DFT results

amorphous SiO2 with 4.1 OH per nm², C atom (in a molecule with no bond to the surface; bonded to H and 2 O) of intact adsorbed HCOOH, coverage 0.69 per nm² | r²SCAN ΔSCF on r²SCAN+rVV10 geometries (remark: its lab check passed, but had no case like this; one small patch, and a learned potential made the glass; the surface is metastable, as it has a lower form; less sure, as electrons probably drifted into a level that the hole pulls down) | C 1s BE (vs. E_vac of the adsorbate-free surface, one-point calibration to experiment): 295.55 eV
aluminum nitride AlN, vacancy-Zr pair (V_N–Zr_Al), lowest-energy configuration for each charge state | hybrid DFT (HSE06) (remark: not checked against measurements) | (0/-1) charge transition level above the VBM at -1.5% hydrostatic volume change: 4.231 eV | (0/-1) charge transition level above the VBM at +1.5% hydrostatic volume change: 4.187 eV | thermodynamic transition level ε(0/-1) relative to the valence band maximum under -2% biaxial strain in the (001) plane: 4.352 eV | thermodynamic transition level ε(0/-1) relative to the valence band maximum under +2% biaxial strain in the (001) plane: 4.044 eV | ε(0/-1) − E_VBM for the lowest-energy orientation under [100] uniaxial stress at -1% strain: 4.242 eV | ε(0/-1) − E_VBM for the lowest-energy orientation under [100] uniaxial stress at +1% strain: 4.182 eV
N on O's site in amorphous In-Ga-Zn oxide (In:Ga:Zn = 5:1:3), at an O site originally bonded to Zn at 2.10 Å, In at 2.10 Å, In at 2.12 Å, In at 2.33 Å, Fermi level at the conduction band minimum, against ½N2 and ½O2 | DFT (r2SCAN) (remark: a learned potential made the glass; not checked against measurements, and a related check on crystals missed; a single hole may be bound too weakly; one site in one model) | formation energy in charge state 0: 4.96 eV
inward diffusion of O at the Si-terminated MnP-type RhSi(011) surface, axes b < a < c, 1.3 O atoms/nm², from its most stable site on the surface to that up to 2.15 Å deep | rev-vdW-DF2 + harmonic transition-state theory (remark: not checked against measurements) | rate constant at 200 °C expressed as log₁₀(k/s⁻¹): -14.2 | rate constant at 300 °C expressed as log₁₀(k/s⁻¹): -9.5 | rate constant at 400 °C expressed as log₁₀(k/s⁻¹): -6.2
Ca-doped wurtzite ZnO with Ca on 8.33% of cation sites, (0001) film, in-plane biaxial strain -1%, a single quasi-random Zn44Ca4O48 configuration | r²SCAN+rVV10 (remark: not checked against measurements) | ε⊥(0) relative to c at fixed strain: 8.41 | εzz (static, z ∥ c) at constant strain: 9.34
CH3CC(ads) → CH2CC(ads) + H(ads) on the Mo(321) surface | RPBE//rev-vdW-DF2 | Ea from the adsorbed reactant: 0.51 eV
solid Zr(C17H16)(Me)2 (C17H16 has SMILES CC(C)(c1ccc[cH-]1)c1cc[c-]2ccccc12), molecular crystal in the P-1 structure, primitive cell of 2 formula units | rev-vdW-DF2 (remark: this method missed its lab check on differences between like compounds; this functional's sublimation energies depend on the pseudopotentials) | vibrationless sublimation energy Δ_subE at 0 K: 127.1 kJ mol⁻¹ | ΔH_subl at 298 K (est., static energy less 2RT): 122.2 kJ mol⁻¹ | energy cost of breaking up the lattice into free molecules without geometry relaxation: 129.0 kJ mol⁻¹ | molecular relaxation energy (gas-phase minimum minus isolated molecule at its crystal geometry): -1.9 kJ mol⁻¹
one W atom on free-standing monolayer 1H-WS2 with two S vacancies, one in each face and as close as they can be | HSE06+rVV10 on r²SCAN+rVV10 geometries (remark: not checked against measurements) | through-sheet diffusion barrier from where the atom lands: 3.19 eV